Simulation summary

[r²SCAN] TiCu2Ga in P63/mmc, hexagonal: phonon-limited basal-plane resistivity at room temperature = 38.79 μΩ-cm, 300 K lattice-scattering resistivity along c = 42.74 μΩ-cm, λ = 0.363, mean free path le of conduction electrons at room temperature = 4.724 nm
[r²SCAN] Mg2Sc2Au3Zn in P-4m2: phonon-limited basal-plane resistivity at room temperature = 18.03 μΩ-cm, 300 K lattice-scattering resistivity along c = 17.63 μΩ-cm, λ = 0.470, mean free path le of conduction electrons at room temperature = 6.573 nm